formula; system; functional; remark; result
α-cristobalite SiO2(101) with 4.9 single silanols per nm²; "reaction O-BF2* + H2O → O-BF(OH)* + HF (co-reactant's ligand exchange; following O-H* + BF3 → O-BF2* + HF; the grafted B is bonded to one O of the surface), 1.63 nm² cell"; transition-state theory on rev-vdW-DF2//r2SCAN+rVV10; "r2SCAN+rVV10 missed its lab check on barriers; the products lie above the transition state"; "base-10 log of the elementary-step rate constant, in s⁻¹, from the adsorbed initial state at 300 °C 7.0; base-10 log of the elementary-step rate constant, in s⁻¹, from the adsorbed initial state at 400 °C 7.8"
hydroxylated α-Al2O3(0001), with 15.3 bridging OH per nm²; reaction OH* + H2O2 → OOH* + H2O (surface group's replacement), 1.37 nm² cell; transition-state theory on HSE06-D3(BJ)//r2SCAN+rVV10; "not checked against measurements; a lower path may exist; the product isn't quite the equation's; the products lie above the transition state"; "base-10 log of the elementary-step rate constant, in s⁻¹, from the adsorbed initial state at 100 °C -25.4; base-10 log of the elementary-step rate constant, in s⁻¹, from the adsorbed initial state at 200 °C -17.2; base-10 log of the elementary-step rate constant, in s⁻¹, from the adsorbed initial state at 300 °C -11.9; base-10 log of the elementary-step rate constant, in s⁻¹, from the adsorbed initial state at 400 °C -8.1"
pristine (110) facet of GaP; "reaction PH2C(CH3)3(g) → PHC(CH3)3* + H* (dissociative adsorption; PHC(CH3)3 goes to the Ga atom and H to the P atom) at two bonded surface atoms (bare Ga and bare P), in-plane supercell area of 1.25 nm²"; transition-state theory on rev-vdW-DF2//r2SCAN+rVV10; r2SCAN+rVV10 missed its lab check on barriers; "base-10 log of the elementary-step rate constant, in s⁻¹, from the adsorbed initial state at 400 °C 4.3; base-10 log of the elementary-step rate constant, in s⁻¹, from the adsorbed initial state at 550 °C 5.9; base-10 log of the elementary-step rate constant, in s⁻¹, from the adsorbed initial state at 700 °C 7.0"
β-Si3N4(0001) with 6.0 NH2 and 6.0 NH per nm²; "etch step (*N)2(*NH)SnF + HF(g) + H2O(g) → (*N)2SnF2···*NH2 + H2O(g) (HF adding across the Sn-N back bond (to *NH), with H2O as the proton's relay; Sn in place of the reacting Si atom), 1.50 nm² cell"; transition-state theory on HSE06-D3(BJ)//r2SCAN+rVV10 with a ωB97M-V cluster correction; "r2SCAN+rVV10 missed its lab check on barriers; a lower path may exist"; "log base 10 of the per-second reaction rate constant of the adsorbed species at 25 °C -8.4; log base 10 of the per-second reaction rate constant of the adsorbed species at 250 °C 0.3; log base 10 of the per-second reaction rate constant of the adsorbed species at 600 °C 5.0"